| Formula | Symmetry | Case | Method | Remark | Result | observed |
|---|---|---|---|---|---|---|
| Y3AlIn2N6 | P3m1 | - | GGA-PBEsol | - | volume 15.7 Å³ per atom | - |
| ordered Ge₀.₅Si₀.₅C | P6̄m2 | Vac(C)× center (next to 3 Si), supercell size: 36 atoms | r2SCAN+rVV10 | - | mean outward shift of the defect site's first shell of neighbours -0.012 Å; largest shift of a host atom 0.049 Å | - |
| ZrWC₂ | P6̄m2 | - | GGA-PBEsol | - | lattice constant a 3.034 Å; lattice constant c 5.781 Å; density 10.77 g/cm³; mean distance to the nearest neighbour 2.231 Å; shortest distance between two atoms 2.188 Å | - |
| MoRu₃ | P6₃/mmc | (0001) surface plane, 8.6-Å-thick slab | GGA-PBEsol | - | density of states within about 0.2 eV of the Fermi level 0.956 states/eV per atom | - |
| Rh3IrO8 | C2/m | In substituting for Rh (site 1 of 2), 1 in 6 | GGA-PBE | doubtful | substitution energy -0.77 eV | - |
| B₃Sb₂As | Imm2 | - | PBE0@PBE | - | calculated band gap 1.93 eV | - |
| Ga₆P₃Sb₂As | P1 | P(Ga)× center (site 2 of 3), supercell size: 48 atoms | r2SCAN+D3(BJ) | - | calculated widest gap near the Fermi level 0.474 eV; calculated gap between filled and empty levels 0.474 eV | - |
| TiIrO₄ | Cmmm | Hᵢ× center, supercell size: 24 atoms | SCAN | - | density of states within about 0.4 eV of the Fermi level 0.296 states/eV per atom | - |
| LaIn₃ | Pm3̄m | - | GGA-PBE | - | formation energy -0.49 eV per atom | formation enthalpy = -209 kJ/mol (AuCu3 type, 298 K, calorimetry) |
| MoRuNi | C2/m | (001) surface, 6.0 Å film | MACE-MPA-0 (machine-learned potential) | - | surface energy 2.89 J/m² | - |
| ScZnInO4 | R3m | (11-20) surface, 8.5 Å film | GGA-PBEsol | - | electron affinity 3.52 eV | - |
| antifluorite K₂S | - | (1 1 1) surface plane, 12.9-Å-thick slab | GGA-PBEsol | doubtful: it includes the strain energy of another functional's geometry | surface energy 0.20 J/m² | - |